compound	symmetry	method	result
orthorhombic VO2F	Cmcm, no. 63	r²SCAN	magnetization M 0.00 Bohr magnetons per atom
trigonal Y2ZnMn2N4	P3m1, no. 156	r²SCAN+rVV10	mean atomic volume 13.2 Å^3/atom
elpasolite K2NaTiF6	-	PBE	mean atomic volume 15.5 Å^3/atom
half-Heusler TiNiSn	F-43m	r²SCAN	magnetization M 0.00 Bohr magnetons per atom